Q: What does r2SCAN+D3(BJ)-ATM give for monoclinic AuKCsP in P2_1/m (remark: doubtful)?
A: The orientationally averaged electronic relative permittivity εr,∞ is 6.260 and the n_avg (long-wavelength limit, mean over directions) is 2.502.

Q: What does r2SCAN+D3(BJ)-ATM give for BeHg3S4 in I-42m (remark: doubtful)?
A: The orientationally averaged electronic relative permittivity εr,∞ is 7.890 and the n_avg (long-wavelength limit, mean over directions) is 2.809.

Task: estimate the GGA-PBEsol result for tetragonal AuAgMgGeS4 in I-4 (remark: doubtful).
Answer: orientationally averaged electronic relative permittivity εr,∞ 8.406 and n_avg (long-wavelength limit, mean over directions) 2.899

Task: estimate the DFT-LDA result for 1:2 ordered perovskite Ta2CaBa3O9.
Answer: orientationally averaged electronic relative permittivity εr,∞ 4.619, n_avg (long-wavelength limit, mean over directions) 2.149 and refractive index difference ne − no -0.035

Q: What does GAM give for cubic SnAg3KSe4 in P-43m (remark: doubtful)?
A: The orientationally averaged electronic relative permittivity εr,∞ is 4.907 and the n_avg (long-wavelength limit, mean over directions) is 2.215.

Task: estimate the GGA-PBEsol result for cubic NbAu3Te4 in P-43m ((110) plane strained biaxially by -3%) (remark: doubtful).
Answer: orientationally averaged electronic relative permittivity εr,∞ 12.24 and n_avg (long-wavelength limit, mean over directions) 3.499

Task: estimate the r2SCAN+D4 result for rhombohedral Ca3N2 in R-3c.
Answer: orientationally averaged electronic relative permittivity εr,∞ 5.982 and n_avg (long-wavelength limit, mean over directions) 2.446

Task: estimate the GGA-PBEsol result for orthorhombic GaSc4As5 in Imm2 (remark: doubtful).
Answer: orientationally averaged electronic relative permittivity εr,∞ 9.817 and n_avg (long-wavelength limit, mean over directions) 3.133

Q: What does r2SCAN+D3(BJ) give for CdB2ZrS3O3 in P1?
A: The orientationally averaged electronic relative permittivity εr,∞ is 4.702 and the n_avg (long-wavelength limit, mean over directions) is 2.168.

Task: estimate the GAM result for orthorhombic Ba2KSbO5 in Immm.
Answer: orientationally averaged electronic relative permittivity εr,∞ 3.674 and n_avg (long-wavelength limit, mean over directions) 1.917

Q: What does r²SCAN give for rhombohedral AgBC4PN3 in R3m?
A: The orientationally averaged electronic relative permittivity εr,∞ is 2.732, the n_avg (long-wavelength limit, mean over directions) is 1.653 and the refractive index difference ne − no is 0.227.

Task: estimate the r²SCAN result for monoclinic Ca2SrBa3S6 in Cm.
Answer: orientationally averaged electronic relative permittivity εr,∞ 4.494 and n_avg (long-wavelength limit, mean over directions) 2.120

Task: estimate the r2SCAN+D4 result for SrAgAsO4 in Cmcm.
Answer: orientationally averaged electronic relative permittivity εr,∞ 3.418 and n_avg (long-wavelength limit, mean over directions) 1.849

Task: estimate the GGA-PBEsol result for monoclinic Cu2B2SSe3 in C2 (remark: doubtful).
Answer: orientationally averaged electronic relative permittivity εr,∞ 9.681 and n_avg (long-wavelength limit, mean over directions) 3.111

Task: estimate the GGA-PBEsol result for rhombohedral V2AgCuO6 in R3 (remark: doubtful).
Answer: orientationally averaged electronic relative permittivity εr,∞ 13.58 and n_avg (long-wavelength limit, mean over directions) 3.686

Q: What does AK13 give for rhombohedral WLi3O3F3 in R3?
A: The orientationally averaged electronic relative permittivity εr,∞ is 2.589, the n_avg (long-wavelength limit, mean over directions) is 1.609 and the refractive index difference ne − no is -0.111.

Task: estimate the r2SCAN+D3(BJ)-ATM result for SrCaCdTeO6 in Cm (on the lattice of SrCaMgTeO6).
Answer: orientationally averaged electronic relative permittivity εr,∞ 3.764 and n_avg (long-wavelength limit, mean over directions) 1.940

Task: estimate the GGA-PBEsol result for CaMg2Al2Se6 in P1.
Answer: orientationally averaged electronic relative permittivity εr,∞ 5.168 and n_avg (long-wavelength limit, mean over directions) 2.273

Q: What does AM05 give for Al6WO12 in R-3?
A: The orientationally averaged electronic relative permittivity εr,∞ is 4.298, the n_avg (long-wavelength limit, mean over directions) is 2.073 and the refractive index difference ne − no is -0.040.

Q: What does r²SCAN give for tetragonal In2Ba2O5 in I-42m?
A: The orientationally averaged electronic relative permittivity εr,∞ is 4.141, the n_avg (long-wavelength limit, mean over directions) is 2.035 and the refractive index difference ne − no is -0.031.

Task: estimate the r2SCAN+D4 result for rhombohedral Cu3K2RbAsP in R3m.
Answer: orientationally averaged electronic relative permittivity εr,∞ 6.896 and n_avg (long-wavelength limit, mean over directions) 2.626

Task: estimate the r²SCAN result for triclinic Ta4BiIn3O16 in P1.
Answer: orientationally averaged electronic relative permittivity εr,∞ 4.975 and n_avg (long-wavelength limit, mean over directions) 2.230

Task: estimate the GGA-PBEsol result for rhombohedral SnCsP in R3m (remark: doubtful).
Answer: orientationally averaged electronic relative permittivity εr,∞ 9.840 and n_avg (long-wavelength limit, mean over directions) 3.137

Q: What does r2SCAN+D4 give for Sr2NaO2Br in R-3m?
A: The orientationally averaged electronic relative permittivity εr,∞ is 3.129, the n_avg (long-wavelength limit, mean over directions) is 1.769 and the refractive index difference ne − no is -0.068.